We ran DFT-r2SCAN on intermetallic V2Re2Mo3 (space group C2/m) and found that its mean distance from the Re site to its 8 nearest neighbours is 2.676 Å.

We ran DFT-r2SCAN on ReMoPAs3 (space group Cm) and found that its mean distance from the Re site to its 8 nearest neighbours is 2.611 Å.